According to r²SCAN, the (11-20) surface of K4CdBi2 in R-3m (9.1 Å film) has a surface energy of 0.27 J/m2.
According to HSE06, the Al₅CuMn₄ (110) surface in P4/mmm, #123 (d_slab = 5.8 Å) has a density of states within about 0.2 eV of the Fermi level of 0.316 states/eV per atom, a spin polarisation near the Fermi level of -33.28 % and a largest spin moment on one atom of 3.870 μB.